Relaxed structures from a DFT study of Cu substituting for Si at the coincidence interface of tetragonal WSi2(110) with Si-terminated 3C-SiC(111)

They can include metastable forms and reference structures, such as a clean host or a free molecule. Learned potentials proposed many of the starting structures, and made any amorphous part.

A periodic cell (C36CuSi83W24), relaxed in r2SCAN with the first 30 atoms held:
144
Lattice="9.0288 0 0 4.4595 7.8506 0 -0.4558 -0.2653 24.1476" pbc="T T T"
Si -0.055 -0.036 20.827
Si 7.448 2.585 20.827
Si 1.467 2.605 20.884
Si 4.468 2.589 20.877
Si 2.936 5.221 20.877
Si 5.922 5.197 20.877
Si 2.953 -0.04 21.004
Si 5.972 -0.029 20.993
Si 8.93 5.203 21.004
C 8.975 1.719 21.373
C 4.418 4.322 21.438
C 2.96 1.753 21.627
C 5.986 1.76 21.574
C 7.391 4.273 21.568
C 10.493 4.323 21.627
C 5.844 6.931 21.568
C 8.92 6.942 21.581
C 11.993 6.951 21.574
Si 8.912 1.683 23.246
Si 4.374 4.296 23.319
Si 4.36 1.635 23.593
W 6.633 2.965 23.634
Si 11.082 5.598 23.593
W 4.332 6.918 23.634
Si 2.108 0.339 23.692
Si 6.671 0.378 23.738
W 2.113 2.98 23.669
Si 8.842 4.28 23.692
Si 6.616 5.601 23.697
W 8.863 6.909 23.809
Si 5.954 2.607 1.731
Si 10.48 2.596 1.703
Si 3.674 3.889 1.696
Si 3.685 6.505 1.731
W 3.707 1.278 1.803
W 8.223 1.282 1.812
Si 8.194 3.87 1.751
W 5.929 5.202 1.784
W 10.448 5.208 1.803
Si 8.181 6.512 1.813
Si 5.889 7.829 1.75
Si 10.439 7.827 1.813
Si 2.584 0.631 4.033
Si 7.106 0.632 4.04
Si 4.821 1.932 4.042
Si 9.338 1.931 4.047
W 2.557 3.24 4.042
W 7.073 3.239 4.042
Si 4.803 4.547 4.023
Si 9.331 4.551 4.033
Si 7.045 5.852 4.021
Si 11.567 5.854 4.042
W 4.787 7.167 4.042
W 9.307 7.168 4.062
W 5.952 5.215 6.235
Si 1.449 -0.03 6.314
Si 5.963 -0.033 6.337
W 3.7 1.275 6.299
W 8.211 1.276 6.303
Si 1.442 2.591 6.32
Si 5.937 2.611 6.338
Si 8.196 3.891 6.314
W 10.442 5.205 6.299
Si 3.68 6.489 6.338
Si 8.187 6.516 6.321
Si 3.68 3.893 6.371
W 7.103 3.211 8.539
Cu 4.727 4.503 8.474
Si 7.001 5.827 8.516
W 4.777 7.207 8.539
Si 2.58 0.616 8.608
Si 7.078 0.616 8.634
Si 9.325 1.924 8.622
Si 4.788 1.989 8.62
W 2.475 3.192 8.613
Si 9.316 4.555 8.608
Si 11.6 5.798 8.62
W 9.293 7.16 8.589
W 5.925 5.201 10.639
Si 1.433 -0.06 10.821
W 3.69 1.259 10.847
W 8.199 1.269 10.796
Si 5.949 2.626 10.802
Si 3.683 3.895 10.751
Si 8.161 3.892 10.822
W 10.423 5.203 10.847
Si 3.699 6.493 10.802
Si 8.15 6.495 10.851
Si 5.966 -0.032 11.024
Si 1.425 2.58 11.059
Si 4.404 2.51 13.247
Si 2.836 5.206 13.248
Si 5.952 5.215 13.163
Si -0.066 0.018 13.26
Si 3.041 0.051 13.288
Si 7.49 2.549 13.26
Si 9.052 5.235 13.289
Si 5.985 -0.021 13.364
Si 1.473 2.609 13.455
C 4.415 4.321 13.811
C 5.963 1.732 13.947
C 7.486 4.339 13.854
C 11.957 6.945 13.948
C 5.948 6.981 13.855
C 8.984 1.725 14.008
C 8.951 6.961 13.996
C 2.954 1.727 14.083
C 10.467 4.332 14.083
Si 5.962 1.725 15.834
Si 4.434 4.332 15.751
Si 7.471 4.342 15.788
Si 11.951 6.947 15.834
Si 5.942 6.967 15.788
Si 2.966 1.723 15.922
Si 8.979 1.722 15.89
Si 10.469 4.344 15.922
Si 8.944 6.957 15.866
C 5.948 3.479 16.424
C 4.44 6.069 16.424
C 1.458 0.837 16.509
C 4.478 0.84 16.529
C 7.463 0.84 16.477
C 2.965 3.477 16.509
C 8.955 3.47 16.509
C 7.438 6.08 16.474
C 10.448 6.094 16.529
Si 5.947 3.469 18.324
Si 4.431 6.073 18.324
Si 1.458 0.841 18.383
Si 4.468 0.83 18.414
Si 7.461 0.838 18.359
Si 2.957 3.472 18.373
Si 8.957 3.467 18.383
Si 7.439 6.081 18.387
Si 10.435 6.09 18.414
C -0.055 -0.04 18.96
C 1.458 2.599 19.002
C 4.457 2.58 19.003
C 7.445 2.588 18.959
C 2.922 5.216 19.003
C 5.934 5.204 18.989
C 2.949 -0.028 19.073
C 5.981 -0.024 19.079
C 8.939 5.193 19.073

A slab (C36CuSi83W24, net moment 8.7 μB), relaxed in r2SCAN with the first 30 atoms held:
144
Lattice="9.0288 0 0 4.4595 7.8506 0 0 0 34.72" pbc="T T F"
Si 7.448 2.585 14.011
Si 13.433 7.814 14.011
Si 4.469 2.589 14.061
Si 10.497 2.604 14.068
Si 5.922 5.197 14.061
Si 11.966 5.221 14.061
Si 8.931 5.202 14.188
Si 7.412 7.81 14.188
Si 10.431 7.822 14.177
C 8.975 1.719 14.557
C 4.418 4.321 14.622
C 2.96 1.752 14.811
C 5.986 1.759 14.758
C 7.391 4.272 14.752
C 10.493 4.323 14.811
C 5.844 6.931 14.752
C 8.92 6.942 14.765
C 11.994 6.95 14.758
Si 8.912 1.682 16.43
Si 4.374 4.296 16.503
Si 4.36 1.635 16.777
W 6.633 2.964 16.818
Si 11.082 5.598 16.777
W 4.332 6.918 16.818
Si 2.108 0.339 16.876
Si 6.671 0.378 16.922
W 2.113 2.98 16.853
Si 8.843 4.28 16.876
Si 6.616 5.601 16.881
W 8.863 6.908 16.993
Si 4.46 2.591 6.5
Si 7.47 2.596 6.519
Si 10.482 2.596 6.517
Si 5.953 5.215 6.506
Si 8.958 5.214 6.513
Si 11.963 5.213 6.5
Si 7.436 7.828 6.513
Si 10.44 7.827 6.509
Si 13.454 7.827 6.519
C 2.962 1.72 7.138
C 5.965 1.719 7.133
C 8.979 1.721 7.138
C 4.446 4.337 7.112
C 7.456 4.34 7.141
C 10.465 4.34 7.138
C 5.935 6.954 7.141
C 8.941 6.954 7.144
C 11.948 6.952 7.133
Si 2.961 1.717 9.036
Si 5.96 1.715 9.031
Si 8.976 1.719 9.037
Si 4.443 4.336 9.01
Si 7.455 4.34 9.039
Si 10.463 4.341 9.036
Si 11.943 6.949 9.031
Si 5.934 6.952 9.039
Si 8.938 6.952 9.043
C 5.944 3.463 9.648
C 4.426 6.072 9.648
C 1.459 0.846 9.666
C 4.463 0.838 9.685
C 7.467 0.841 9.654
C 2.947 3.465 9.653
C 8.964 3.465 9.666
C 7.441 6.081 9.689
C 10.44 6.08 9.685
Si 7.463 0.839 11.543
Si 2.946 3.465 11.542
Si 5.946 3.46 11.534
Si 4.424 6.075 11.534
Si 1.458 0.847 11.559
Si 4.459 0.829 11.589
Si 8.964 3.464 11.559
Si 7.442 6.081 11.593
Si 10.431 6.082 11.589
C 7.451 2.586 12.139
C 13.436 7.815 12.139
C 4.448 2.577 12.179
C 10.484 2.597 12.177
C 5.932 5.203 12.176
C 11.945 5.209 12.179
C 10.436 7.824 12.243
C 8.94 5.188 12.251
C 7.405 7.826 12.251
Si 10.028 2.331 19.028
Si 3.223 3.625 19.024
W 3.255 1.014 19.135
W 7.771 1.017 19.143
Si 5.504 2.343 19.059
Si 7.742 3.605 19.079
W 5.48 4.939 19.119
W 9.997 4.943 19.135
Si 7.728 6.247 19.144
Si 12.264 6.242 19.059
Si 5.438 7.564 19.079
Si 9.986 7.561 19.141
Si 2.136 0.368 21.361
Si 6.662 0.371 21.361
Si 4.372 1.669 21.362
Si 8.893 1.67 21.368
W 2.114 2.979 21.374
W 6.626 2.979 21.379
Si 4.363 4.288 21.356
Si 8.883 4.288 21.361
Si 6.592 5.586 21.361
Si 11.119 5.59 21.362
W 4.342 6.902 21.379
W 8.857 6.904 21.398
W 3.259 1.016 23.634
W 7.776 1.019 23.639
Si 5.508 2.326 23.634
Si 10.025 2.328 23.64
Si 3.233 3.63 23.645
Si 7.754 3.631 23.642
W 5.487 4.942 23.632
W 10.001 4.944 23.634
Si 7.735 6.25 23.643
Si 12.252 6.253 23.634
Si 5.467 7.561 23.642
Si 9.982 7.559 23.644
Si 2.137 0.385 25.941
Si 6.66 0.369 25.927
Si 4.376 1.667 25.933
W 2.131 2.988 25.859
W 6.629 2.984 25.878
Si 4.364 4.288 25.926
Si 8.899 4.28 25.941
Si 6.606 5.593 25.923
Si 11.12 5.594 25.933
W 4.349 6.902 25.878
W 8.861 6.905 25.879
Si 8.906 1.676 25.966
W 3.277 0.989 28.083
W 7.766 1.013 28.073
W 5.478 4.936 28.057
W 9.988 4.972 28.083
Si 5.538 2.357 28.2
Si 3.143 3.577 28.217
Si 7.738 3.625 28.186
Si 7.736 6.25 28.19
Si 12.294 6.263 28.2
Si 5.454 7.549 28.186
Si 9.963 7.547 28.193
Cu 10.026 2.328 28.419

A slab (C36CuSi83W24, net moment 7.7 μB), relaxed in r2SCAN with the first 30 atoms held:
144
Lattice="9.0288 0 0 4.4595 7.8506 0 0 0 34.72" pbc="T T F"
Si 7.448 2.585 14.011
Si 13.433 7.814 14.011
Si 4.469 2.589 14.061
Si 10.497 2.604 14.068
Si 5.922 5.197 14.061
Si 11.966 5.221 14.061
Si 8.931 5.202 14.188
Si 7.412 7.81 14.188
Si 10.431 7.822 14.177
C 8.975 1.719 14.557
C 4.418 4.321 14.622
C 2.96 1.752 14.811
C 5.986 1.759 14.758
C 7.391 4.272 14.752
C 10.493 4.323 14.811
C 5.844 6.931 14.752
C 8.92 6.942 14.765
C 11.994 6.95 14.758
Si 8.912 1.682 16.43
Si 4.374 4.296 16.503
Si 4.36 1.635 16.777
W 6.633 2.964 16.818
Si 11.082 5.598 16.777
W 4.332 6.918 16.818
Si 2.108 0.339 16.876
Si 6.671 0.378 16.922
W 2.113 2.98 16.853
Si 8.843 4.28 16.876
Si 6.616 5.601 16.881
W 8.863 6.908 16.993
Cu 2.938 3.457 4.744
Si 1.512 2.628 6.486
Si 4.404 2.624 6.471
Si 7.472 2.607 6.495
Si 2.936 5.146 6.471
Si 5.944 5.208 6.533
Si 8.971 5.208 6.543
Si 7.438 7.841 6.543
Si 10.433 7.821 6.487
Si 13.465 7.822 6.495
C 5.946 1.731 7.067
C 9.001 1.733 7.074
C 7.458 4.34 7.142
C 11.95 6.928 7.067
C 5.936 6.954 7.142
C 8.943 6.954 7.147
C 2.964 1.711 7.197
C 4.456 4.342 7.172
C 10.46 4.344 7.196
Si 5.952 1.72 8.999
Si 8.986 1.724 9.005
Si 4.445 4.336 9.036
Si 7.456 4.337 9.043
Si 11.944 6.939 8.999
Si 5.933 6.954 9.043
Si 8.941 6.953 9.048
Si 2.963 1.717 9.062
Si 10.464 4.341 9.062
C 7.469 0.841 9.608
C 1.454 0.847 9.669
C 4.471 0.839 9.689
C 2.949 3.465 9.679
C 5.949 3.457 9.651
C 8.963 3.459 9.669
C 4.423 6.078 9.651
C 7.442 6.081 9.688
C 10.445 6.086 9.688
Si 7.463 0.838 11.522
Si 5.948 3.456 11.535
Si 4.421 6.078 11.535
Si 1.454 0.847 11.56
Si 4.464 0.83 11.59
Si 2.947 3.465 11.554
Si 8.963 3.46 11.56
Si 7.442 6.081 11.593
Si 10.434 6.085 11.59
C 7.451 2.581 12.137
C 13.432 7.818 12.137
C 4.449 2.576 12.183
C 10.483 2.596 12.182
C 5.932 5.202 12.174
C 8.941 5.187 12.249
C 11.945 5.21 12.183
C 7.405 7.826 12.249
C 10.44 7.826 12.241
Si 10.027 2.332 19.028
Si 3.222 3.626 19.023
W 3.255 1.014 19.134
W 7.769 1.018 19.143
Si 5.503 2.344 19.059
Si 7.741 3.606 19.08
W 5.479 4.94 19.119
W 9.996 4.944 19.134
Si 7.727 6.248 19.143
Si 12.262 6.242 19.059
Si 5.436 7.565 19.08
Si 9.985 7.562 19.142
Si 2.134 0.369 21.361
Si 6.659 0.372 21.362
Si 4.37 1.67 21.364
Si 8.89 1.671 21.369
W 2.111 2.98 21.37
W 6.624 2.979 21.379
Si 4.361 4.289 21.355
Si 8.881 4.289 21.361
Si 6.592 5.588 21.36
Si 11.117 5.591 21.364
W 4.339 6.904 21.379
W 8.855 6.905 21.398
W 3.256 1.011 23.632
W 7.775 1.022 23.645
Si 5.503 2.326 23.637
Si 10.021 2.329 23.634
Si 3.227 3.63 23.645
Si 7.752 3.634 23.643
W 5.485 4.944 23.623
W 9.994 4.948 23.632
Si 7.733 6.253 23.645
Si 12.247 6.253 23.637
Si 5.466 7.562 23.643
Si 9.98 7.56 23.651
W 2.136 2.994 25.836
Si 6.661 0.373 25.945
Si 4.368 1.667 25.937
W 6.621 2.985 25.871
Si 4.353 4.285 25.906
Si 6.611 5.599 25.908
Si 11.113 5.591 25.937
W 4.343 6.899 25.872
W 8.858 6.907 25.887
Si 2.114 0.397 25.961
Si 8.907 1.681 25.967
Si 8.895 4.259 25.961
W 5.465 4.932 28.017
W 3.244 1.002 28.086
W 7.783 1.026 28.079
W 9.98 4.943 28.086
Si 5.516 2.369 28.193
Si 3.187 3.606 28.189
Si 7.681 3.65 28.226
Si 7.713 6.241 28.189
Si 12.29 6.243 28.193
Si 5.444 7.493 28.226
Si 9.959 7.548 28.183

A slab (C36CuSi83W24, net moment 8.7 μB), relaxed in r2SCAN with the first 30 atoms held:
144
Lattice="9.0288 0 0 4.4595 7.8506 0 0 0 34.72" pbc="T T F"
Si 7.448 2.585 14.011
Si 13.433 7.814 14.011
Si 4.469 2.589 14.061
Si 10.497 2.604 14.068
Si 5.922 5.197 14.061
Si 11.966 5.221 14.061
Si 8.931 5.202 14.188
Si 7.412 7.81 14.188
Si 10.431 7.822 14.177
C 8.975 1.719 14.557
C 4.418 4.321 14.622
C 2.96 1.752 14.811
C 5.986 1.759 14.758
C 7.391 4.272 14.752
C 10.493 4.323 14.811
C 5.844 6.931 14.752
C 8.92 6.942 14.765
C 11.994 6.95 14.758
Si 8.912 1.682 16.43
Si 4.374 4.296 16.503
Si 4.36 1.635 16.777
W 6.633 2.964 16.818
Si 11.082 5.598 16.777
W 4.332 6.918 16.818
Si 2.108 0.339 16.876
Si 6.671 0.378 16.922
W 2.113 2.98 16.853
Si 8.843 4.28 16.876
Si 6.616 5.601 16.881
W 8.863 6.908 16.993
Si 4.46 2.591 6.5
Si 7.47 2.596 6.518
Si 10.482 2.596 6.517
Si 5.953 5.215 6.506
Si 8.958 5.214 6.512
Si 11.963 5.213 6.499
Si 7.436 7.828 6.512
Si 10.44 7.827 6.509
Si 13.454 7.827 6.518
C 2.962 1.72 7.138
C 5.965 1.719 7.133
C 8.979 1.721 7.138
C 4.446 4.337 7.112
C 7.456 4.34 7.141
C 10.465 4.34 7.138
C 5.935 6.954 7.141
C 8.941 6.954 7.144
C 11.948 6.952 7.133
Si 2.961 1.718 9.036
Si 5.96 1.715 9.031
Si 8.976 1.719 9.037
Si 4.443 4.336 9.01
Si 7.455 4.34 9.039
Si 10.463 4.341 9.036
Si 11.943 6.949 9.031
Si 5.934 6.952 9.039
Si 8.938 6.952 9.043
C 5.945 3.463 9.648
C 4.426 6.072 9.648
C 1.459 0.846 9.666
C 4.463 0.838 9.685
C 7.467 0.841 9.654
C 2.947 3.465 9.653
C 8.964 3.465 9.667
C 7.441 6.081 9.689
C 10.44 6.081 9.685
Si 7.463 0.839 11.543
Si 2.947 3.465 11.542
Si 5.946 3.46 11.534
Si 4.424 6.075 11.534
Si 1.458 0.847 11.559
Si 4.459 0.829 11.589
Si 8.964 3.464 11.559
Si 7.442 6.081 11.593
Si 10.431 6.082 11.589
C 7.451 2.586 12.139
C 13.436 7.815 12.139
C 4.448 2.577 12.179
C 10.484 2.597 12.178
C 5.932 5.203 12.176
C 11.945 5.209 12.178
C 10.436 7.824 12.243
C 8.94 5.188 12.251
C 7.405 7.826 12.251
Si 10.028 2.33 19.029
Si 3.223 3.625 19.026
W 3.254 1.014 19.132
W 7.77 1.018 19.139
Si 5.504 2.343 19.057
Si 7.743 3.605 19.079
W 5.48 4.937 19.114
W 9.997 4.943 19.131
Si 7.726 6.247 19.145
Si 12.264 6.242 19.064
Si 5.436 7.564 19.08
Si 9.985 7.562 19.143
Si 2.13 0.362 21.362
Si 6.661 0.369 21.358
Si 4.375 1.669 21.358
Si 8.895 1.667 21.373
W 2.111 2.981 21.367
W 6.626 2.979 21.375
Si 4.364 4.289 21.354
Si 8.88 4.287 21.361
Si 6.592 5.588 21.365
Si 11.118 5.589 21.364
W 4.341 6.9 21.376
W 8.858 6.899 21.393
W 3.272 1.025 23.582
W 7.769 1.022 23.626
Si 5.503 2.323 23.645
Si 3.234 3.628 23.637
Si 7.75 3.63 23.641
W 5.487 4.932 23.625
W 9.998 4.937 23.628
Si 12.255 6.251 23.629
Si 9.981 7.558 23.647
Si 10.037 2.305 23.659
Si 7.723 6.271 23.666
Si 5.488 7.57 23.713
Cu 2.099 0.341 25.935
Si 6.648 0.374 25.924
Si 4.294 1.618 25.927
Si 8.936 1.617 25.918
W 2.109 3.025 25.887
W 6.619 2.971 25.887
Si 4.373 4.278 25.922
Si 8.871 4.282 25.923
Si 11.124 5.594 25.919
Si 6.585 5.653 25.918
W 4.287 6.869 25.88
W 8.898 6.873 25.888
W 3.306 1.043 28.127
W 7.779 1.019 28.06
W 5.493 4.943 28.059
W 10.002 4.94 28.063
Si 5.485 7.566 28.084
Si 10.085 2.332 28.177
Si 5.558 2.353 28.194
Si 3.204 3.639 28.204
Si 7.73 3.618 28.2
Si 7.775 6.3 28.177
Si 12.303 6.28 28.226
Si 9.972 7.522 28.205
